We ran r2SCAN on a Ga atom (bonded to 4 O; 3.15 Å from the defect) at interstitial H (charge +1; as a hydroxyl; nearest metals Ga at 2.4 Å, Zn at 2.6 Å, Ga at 3.2 Å, In at 3.2 Å and Ga at 3.4 Å) in low-density a-InGaZnO$_4$ model with ρ = 4.75 g·cm⁻³ (remark: such values missed their lab check; a learned potential made the glass; includes a lasting rearrangement of the glass) and found that its quadrupole coupling C_Q of ⁷¹Ga is -8.2 MHz and its field-gradient asymmetry η is 0.74.